At the HSE06 on r2SCAN geometries level, an O atom (bonded to 2 In and 1 Ga; 2.70 Å from the defect) at an O vacancy (charge 0; the missing O was bonded to 2 In and 1 Ga; nearest metals In at 1.8 Å, In at 2.3 Å, Ga at 2.6 Å, Ga at 3.0 Å and Ga at 3.3 Å) in amorphous In-Ga-Zn oxide (In:Ga:Zn = 3:2:1) (remark: such values missed their lab check; a learned potential made the glass; it may ionize in a larger cell) shows a ¹⁷O quadrupolar coupling constant C_Q of 6.80 MHz. According to LAK on r2SCAN geometries, an O atom (bonded to 2 Ga and 1 Zn; 3.03 Å from the defect) at interstitial H (charge +1; as a hydroxyl; nearest metals Ga at 2.3 Å, Zn at 2.6 Å, Ga at 2.9 Å, In at 3.1 Å and Ga at 3.2 Å) in amorphous In-Ga-Zn oxide (In:Ga:Zn = 2:2:1) (remark: such values missed their lab check; a learned potential made the glass; includes a lasting rearrangement of the glass) has a ¹⁷O quadrupolar coupling constant C_Q of 5.11 MHz. According to LAK on r2SCAN geometries, an O atom (bonded to 2 In and 1 Ga; to 2 In and 2 Ga without the defect; 2.53 Å from the defect) at an O vacancy (charge +2; the missing O was bonded to 1 In and 2 Ga; nearest metals In at 2.1 Å, Ga at 2.6 Å, Ga at 2.6 Å, In at 3.3 Å and Zn at 3.4 Å) in amorphous InGaZnO4 of low density (5.53 g/cm³) (remark: such values missed their lab check; a learned potential made the glass) has a ¹⁷O quadrupolar coupling constant C_Q of 5.02 MHz. According to HSE06 on r2SCAN geometries, an O atom (neighbours Ga at 1.92 Å (which has 4 O), In at 2.15 Å (5 O), In at 2.22 Å (6 O), In at 2.23 Å (6 O); 2.71 Å from the defect) at an O vacancy holding one H (charge +1; as H on metal; the missing O was bonded to 2 In and 2 Ga; nearest metals Ga at 2.0 Å, In at 2.1 Å, Ga at 2.3 Å, In at 2.7 Å and Ga at 3.3 Å) in a-InGaO (In:Ga = 3:1) (remark: such values missed their lab check; a learned potential made the glass) has a ¹⁷O quadrupolar coupling constant C_Q of 2.38 MHz and a η_Q of 0.72. According to HSE06 on r2SCAN geometries, an O atom (bonded to 2 Ga and 1 Zn at 1.85 to 1.95 Å) (the higher in coupling of 2 such) in a-GaZnO (Ga:Zn = 1:1) (quenched sample no. 1, free of defects) (remark: such values missed their lab check; a learned potential made the glass) has a ¹⁷O quadrupolar coupling constant C_Q of 4.20 MHz. At the r2SCAN with semicore states level, an O atom (bonded to 2 In and 1 Ga at 1.83 to 2.14 Å) in amorphous indium gallium zinc oxide with an atomic ratio of In:Ga:Zn = 10:1:1 (quenched sample no. 4, free of defects) (remark: such values missed their lab check; a learned potential made the glass) shows a ¹⁷O quadrupolar coupling constant C_Q of 5.30 MHz. According to LAK on r2SCAN geometries, an O atom (neighbours Ga at 1.94 Å (which has 6 O), Ga at 1.97 Å (5 O), In at 2.06 Å (5 O); 2.81 Å from the defect) at an O vacancy (charge 0; the missing O was bonded to 2 In and 1 Ga; nearest metals In at 2.2 Å, In at 2.3 Å, Ga at 2.9 Å, In at 3.0 Å and Zn at 3.4 Å) in amorphous indium gallium zinc oxide with an atomic ratio of In:Ga:Zn = 2:3:1 (remark: such values missed their lab check; a learned potential made the glass; it may ionize in a larger cell) has a ¹⁷O quadrupolar coupling constant C_Q of 4.05 MHz and a η_Q of 0.29. According to HSE06 on r2SCAN geometries, an O atom (bonded to 2 In and 2 Zn at 1.98 to 2.19 Å) in a-InZnO (In:Zn = 2:1) (quenched sample no. 2, free of defects) (remark: such values missed their lab check; a learned potential made the glass) has a ¹⁷O quadrupolar coupling constant C_Q of 2.23 MHz.